r2SCAN+rVV10 gives one Ar atom in amorphous Al3O3N (at one cell's lowest site, centred 2.14 Å from the nearest atom of the undisturbed glass, closest contact Ar to O 2.50 Å) (remark: not checked against measurements; a learned potential made the glass) a solution energy (relative to the free gas, negative if bound) of 1.94 eV and a solution-energy zero-point correction ΔE_ZPE of 0.03 eV.

ωB97M-V//ωB97X-D3(BJ) predicts that gaseous InMeCl⁻ (anion of: chloro(methyl)indium) has a spin multiplicity of the lowest electronic state of 1.

r2SCAN+rVV10 predicts that a Pca2_1 HfO2 (110) slab in vacuum (8 cation layers) (polar axis ∥ c, double-sided H2O adsorption at 5 per 36 Å² per face) (remark: not checked against measurements; some molecules are loosely bound and turn easily; sensitive to the arrangement of H) has an unsigned vacuum potential jump ΔV_vac between opposite faces of 0.20 eV and an ionization energy shift with respect to the bare film (referenced to the bulk band edge, average of both faces) of -0.42 eV.

rev-vdW-DF2 gives the NH2NH/Ru(10-11) adsorption system a minimum adsorbate–surface N–Ru distance of 2.10 Å, a N–H bond length in the adsorbate of 1.03 Å and a d_N–N of the adsorbed species of 1.45 Å.

HSE predicts that a nitrogen interstitial defect (N_i) in diamond cubic Si [Fd-3m] (charge 0, spin 1/2, about Cs symmetry, nucleus: N with 3 Si at 1.73 to 1.78 Å, part of the defect, 1.73 Å from the atom with the most spin) (remark: rough, as it's sensitive to the k-mesh) has an isotropic hyperfine parameter A_iso of ¹⁴N of 5.27 MHz and an axial part b of the ¹⁴N hyperfine interaction (A∥ = a_iso + 2b) of 1.10 MHz.

HSE predicts that an O vacancy near the interfaces of HfO2 over SiO2 on Si(110) (Si(110)/a-SiO2 interface 1, upper Si face, 2.5 Å inside the SiO2, site with 2 nearest-neighbor Si) (remark: one site in one model; one charge is only metastable; not converged with the cell's size; this method missed its lab check; includes rebonding) has a charge transition level above the Si VBM for +1 → 0, at the fixed geometry of the initial charge state of 1.81 eV, a reorganization energy in the final charge state, q = +1 → 0 of 3.79 eV and a ΔQ (+1/0) of 14.5 amu^½ Å.

HSE06 on r2SCAN geometries gives an In atom (bonded to 6 O at 2.10 to 2.35 Å) in amorphous oxide with a metal composition of In:Ga:Zn = 4:1:1 (defect-free quenched configuration #3) (remark: such values missed their lab check, which had only other elements; a learned potential made the glass) a C_Q(¹¹⁵In) of 169 MHz.

r²SCAN gives a lithium interstitial defect (Li_i) in α-quartz SiO2 (charge +1, atom: O with 2 Si at 1.65 Å and 1 Li at 1.98 Å, 2.0 Å from the defect) a net Bader charge on O in the ground state of -1.63 e and a shift in the QTAIM atomic charge of O from its value in the defect-free crystal of -0.01 e.